Calculated properties

C8H6N2O2Se4 (P-1), biaxially strained by -0.8% in the (100) plane by DFT-LDA => calculated lowest direct bandgap 0.659 eV
L12 Au3Cu, biaxially strained by +2% in the (110) plane by DFT (r2SCAN) => crystal density 16.53 g/cm³, ⟨dNN⟩ 2.774 angstrom, smallest first-neighbour distance of copper 2.774 angstrom, maximum first-shell bond length around copper 2.895 angstrom, out-of-plane strain normal to (110) -2.237 %